Computed values

formula & symmetry & system & method & remark & result \\
\hline
CH$_{3}$O(ads) → CH$_{3}$(ads) + O(ads) on CoSi(100) with mixed Co/Si termination & - & - & RPBE//rev-vdW-DF2 & - & intrinsic activation energy of the surface step, from the adsorbed reactant 1.57 eV \\
alpha-Al2O3 & R-3c & interstitial Ir, net spin 1 μB at charge 0 and 0 μB at charge -1, in a metastable form at charge 0 & r²SCAN & one charge is never the lowest (negative U); such barriers missed their lab check, and real ones can be far lower & classical electron trapping barrier from configuration-coordinate potential energy curves, defect charge 0 before capture 0.50 eV; activation barrier for capture of an electron at charge 0, Marcus model 0.24 eV; Marcus hole-capture barrier, q = -1 1.13 eV \\
gas-phase reaction RhCp(CO)(thf) → RhCp(thf) + CO & - & thf: tetrahydrofuran & CCSD(T)//PBE0-D3(BJ) & not checked against measurements & BDE at 298 K 214.0 kJ mol⁻¹ \\
am-InGaZnO$_{4}$ & - & O atom (bonded to 2 Ga and 1 Zn; 3.42 Å from the defect) at interstitial H (charge -1; as a hydroxyl; nearest metals Ga at 2.5 Å, Ga at 2.7 Å, In at 2.7 Å, Zn at 2.7 Å and Ga at 2.8 Å) & LAK on r2SCAN geometries & such values missed their lab check; a learned potential made the glass; it may ionize in a larger cell; metals trap two of the electrons, and in HSE06 such forms are almost never as stable as charge +1; includes a lasting rearrangement of the glass & ¹⁷O quadrupole coupling C_Q (eQV_zz/h) 5.43 MHz \\